First-principles data

LDA run on rhombohedral ordered Rb0.5Cs0.5Br in R-3m, No. 166 finished: static dielectric constant κ = 5.1
r2SCAN run on cubic SrCaSc4O8 in F-43m, No. 216 finished: static dielectric constant κ = 17.6
PBEsol run on tetragonal RbClF in I4/mmm, No. 139, on the lattice of CsClF finished: static dielectric constant κ = 14.6
r²SCAN+D3(BJ) run on monoclinic ZnGaAlS2O2 in C2, No. 5 finished: static dielectric constant κ = 7.8
r2SCAN run on orthorhombic Mg2GeO4 in Imma, No. 74, at 12 GPa finished: static dielectric constant κ = 7.4
PBEsol run on tetragonal NaCuC2 in P4/mmm, No. 123, +2% biaxial strain in the (110) plane, other dimensions held (remark: doubtful) finished: static dielectric constant κ = 6.8
PBEsol run on monoclinic Ba2SrCaS4 in P2/m, No. 10 finished: static dielectric constant κ = 13.8
r2SCAN run on CuBC4N4 in P-43m, +2.4% biaxial strain in the (111) plane finished: static dielectric constant κ = 3.3
SOGGA run on Rb2CdF2I2 in I4/mmm, -1% biaxial strain in the (001) plane finished: static dielectric constant κ = 7.3
PBEsol run on Cs2Pd3Se4 in Fmmm (remark: doubtful) finished: static dielectric constant κ = 10.6; vs experiment: Cs2Pd3Se4 (monoclinic, Cs2Pd3S4 type, C2/m): static permittivity 8 (approximate value)
SG4 run on tetragonal Na2RbPS4 in I-42m, No. 121 finished: static dielectric constant κ = 7.4
r2SCAN run on triclinic CaZn2Al2Se6 in P1, No. 1 finished: static dielectric constant κ = 8.9
r2SCAN run on monoclinic Al4SiGe3P4 in Cm, No. 8, +1% biaxial strain in the (001) plane (remark: doubtful) finished: static dielectric constant κ = 11.2
r2SCAN run on tetragonal ordered Mg0.6Zn0.4Te in I-4m2, No. 119, +1.5% uniaxial strain along [001] finished: static dielectric constant κ = 8.6
PBEsol run on monoclinic ordered Cs0.2K0.8H in C2/m, No. 12, -1.5% biaxial strain in the (001) plane, other dimensions held finished: static dielectric constant κ = 8.9
PBEsol run on tetragonal KCd2AlS4 in I-42m, No. 121 finished: static dielectric constant κ = 9.8
r2SCAN run on rhombohedral KTlI2 in R3m, No. 160, +3% uniaxial strain along [11-20] finished: static dielectric constant κ = 9.6
r²SCAN+D3(BJ)-ATM run on anatase TiO2, +1.5% shear strain between [001] and [100] (remark: doubtful: the differences between the cells may be largely numerical noise or rounding) finished: static dielectric constant κ = 45.1; vs experiment: unstrained TiO2 (anatase, I41/amd): static permittivity 31 (average over directions)
r2SCAN run on Rb3ClBr2 in P-3m1, at 0.5 GPa finished: static dielectric constant κ = 4.6
PBEsol run on monoclinic NaScSTe in Cc, No. 9 (remark: doubtful: it relaxed to a cell whose proportions differ from the given one's by over 8%) finished: static dielectric constant κ = 13.8
r2SCAN run on cubic NH4At in P-43m, No. 215 finished: static dielectric constant κ = 7.8
PBEsol run on monoclinic Cu2CdSiS2Te2 in C2, No. 5 (remark: doubtful) finished: static dielectric constant κ = 13.1
PBEsol run on monoclinic K2Li2ThO4 in C2/m, No. 12, -0.75% biaxial strain in the (001) plane finished: static dielectric constant κ = 10.0
PBEsol run on tetragonal KNaLiVS4 in I-4, No. 82, on the lattice of KNaLiVSe4 finished: static dielectric constant κ = 13.6
PBEsol run on InAl5As3P3 in P3m1 (remark: doubtful) finished: static dielectric constant κ = 11.7
r2SCAN run on triclinic In2AlGaSe6 in P1, No. 1 finished: static dielectric constant κ = 10.2
PBEsol run on Cd2GeSe4 in I-42m, +1.6% biaxial strain in the (001) plane finished: static dielectric constant κ = 10.7
PBEsol run on BeZn2CdSe4 in P-42m, on the lattice of BeZn2CdS4 finished: static dielectric constant κ = 9.0
PBEsol run on tetragonal ordered Ba0.5Sr0.5Cl2 in P4/nmm, No. 129, 2 + 2 superlattice finished: static dielectric constant κ = 7.8
PBEsol run on orthorhombic MgHgCdS3 in Imm2, No. 44 (remark: doubtful) finished: static dielectric constant κ = 11.4
r2SCAN run on RbBaSrO6Br in R3m, on the lattice of RbBaSrO6I finished: static dielectric constant κ = 11.9
PBEsol run on cubic ScRhZn4 in F-43m, No. 216, +2.4% uniaxial strain along [001], other dimensions held (remark: doubtful) finished: static dielectric constant κ = 64.1